| Crystal | Case | Theory | Remark | d<sub>min</sub>(Ti-Si) at the Ti solute [Å] | d<sub>min</sub>(Ti-Mo) at the Ti solute [Å] | d<sub>min</sub>(Ti-Ta) at the Ti solute [Å] | Atoms-in-molecules (AIM) charge of the Ti solute atom [e] | Local magnetic moment of the Ti solute from Hirshfeld analysis [Bohr magnetons] | Ti solute Voronoi volume [Å³] |
|---|---|---|---|---|---|---|---|---|---|
| Ti on the Si site at the coincidence interface between tetragonal MoSi<sub>2</sub>(110) and Ta-terminated TaN(0001) in the WC structure | lowest-energy site, one solute atom per 0.71 nm², 4:9 surface unit cell match, twist angle 0.1°, TaN strain 2.8% and 2.5% | r²SCAN | an idealized interface, with no sites tried inside the TaN | 2.52 | 2.66 | 2.72 | 1.21 | 0.00 | 14.8 |